Simulation summary

Within PBE+D3(BJ), ordered MoS$_{1.5}$Te$_{0.5}$ (space group #187) (ordered P3m1 structure with 15% unlike-atom pairs) is found to have an energy measured from that of the P3m1 ordering with an unlike-pair fraction of 20% of 7.030 meV per atom. MgCdZn$_{2}$S$_{4}$ (space group #156) (ordered P3m1 structure with 10% unlike-atom pairs) was studied in DFT (PBEsol), where its energy measured from that of the P3m1 ordering with an unlike-pair fraction of 20% equals 1.123 meV per atom. ordered Cd$_{0.8}$Hg$_{0.2}$Se (space group #156) (ordered P3m1 structure with 10% unlike-atom pairs) was studied in Stillinger-Weber (force field), where its energy measured from that of the P3m1 ordering with an unlike-pair fraction of 20% equals -0.003 meV per atom. MgCdZn$_{2}$O$_{4}$ (space group #156) (ordered P3m1 structure with 30% unlike-atom pairs) was studied in DFT (PBEsol), where its energy measured from that of the P3m1 ordering with an unlike-pair fraction of 20% equals -1.642 meV per atom. Within DFT (PBE), ordered PtS$_{1.4}$Se$_{0.6}$ (space group #156) (ordered P3m1 structure with 10% unlike-atom pairs) (remark: doubtful: it includes the strain energy of another functional's geometry) is found to have an energy measured from that of the P3m1 ordering with an unlike-pair fraction of 20% of -0.535 meV per atom. Within SevenNet-0 (machine-learned potential), Mg2CdZnO4 (space group P3m1) (P3m1 order with 30% unlike pairs) is found to have an energy measured from that of the P3m1 ordering with an unlike-pair fraction of 20% of 2.943 meV per atom. ordered Cd$_{0.8}$Hg$_{0.2}$S (space group #156) (ordered P3m1 structure with 10% unlike-atom pairs) was studied in PBE+D3 (remark: doubtful: it includes the strain energy of another functional's geometry), where its energy measured from that of the P3m1 ordering with an unlike-pair fraction of 20% equals -0.378 meV per atom. ordered NbS$_{1.5}$Se$_{0.5}$ (space group #164) (ordered P$\bar{3}$m1 structure with 5% unlike-atom pairs) was studied in PET-OMat-S (machine-learned potential) (remark: doubtful: it includes the strain energy of another functional's geometry), where its energy measured from that of the P3m1 ordering with an unlike-pair fraction of 20% equals 1.108 meV per atom. ScGaAl$_{2}$N$_{4}$ (space group #156) (ordered P3m1 structure with 40% unlike-atom pairs) was studied in DFT (LDA) (remark: doubtful: it includes the strain energy of another functional's geometry), where its energy measured from that of the P3m1 ordering with an unlike-pair fraction of 20% equals 2.030 meV per atom. Within DFT (PBEsol), InGaSc$_{2}$N$_{4}$ (space group #156) (ordered P3m1 structure with 10% unlike-atom pairs) is found to have an energy measured from that of the P3m1 ordering with an unlike-pair fraction of 20% of -8.154 meV per atom. Within Stillinger-Weber (force field), Cd$_{2}$Hg$_{3}$ZnTe$_{6}$ (space group #156) (ordered P3m1 structure with 10% unlike-atom pairs) is found to have an energy measured from that of the P3m1 ordering with an unlike-pair fraction of 20% of 0.060 meV per atom. Mg$_{2}$CdZnTe$_{4}$ (space group #156) (ordered P3m1 structure with 10% unlike-atom pairs) was studied in DFT (PBEsol), where its energy measured from that of the P3m1 ordering with an unlike-pair fraction of 20% equals -0.755 meV per atom. Within MACE-MPA-0 (machine-learned potential), Cd$_{2}$HgZn$_{3}$Te$_{6}$ (space group #156) (ordered P3m1 structure with 40% unlike-atom pairs) is found to have an energy measured from that of the P3m1 ordering with an unlike-pair fraction of 20% of 1.182 meV per atom. Ge$_{2}$BiAsTe$_{5}$ (space group #156) (ordered P3m1 structure with 10% unlike-atom pairs) was studied in DFT (PBE) (remark: doubtful: it includes the strain energy of another functional's geometry), where its energy measured from that of the P3m1 ordering with an unlike-pair fraction of 20% equals 17.66 meV per atom. Cd₄SSeTe₂ (space group P3m1, No. 156) (ordering with P3m1 symmetry, 40% of pairs unlike) was studied in DFT (LDA) (remark: doubtful: it includes the strain energy of another functional's geometry), where its energy measured from that of the P3m1 ordering with an unlike-pair fraction of 20% equals 2.672 meV per atom. Ge$_{2}$BiGaTe$_{5}$ (space group #156) (ordered P3m1 structure with 10% unlike-atom pairs) was studied in MACE-MPA-0 (machine-learned potential) (remark: doubtful: it includes the strain energy of another functional's geometry), where its energy measured from that of the P3m1 ordering with an unlike-pair fraction of 20% equals 11.56 meV per atom. Within PET-OMat-S (machine-learned potential), Zn$_{4}$S$_{2}$SeTe (space group #156) (ordered P3m1 structure with 10% unlike-atom pairs) is found to have an energy measured from that of the P3m1 ordering with an unlike-pair fraction of 20% of -1.639 meV per atom.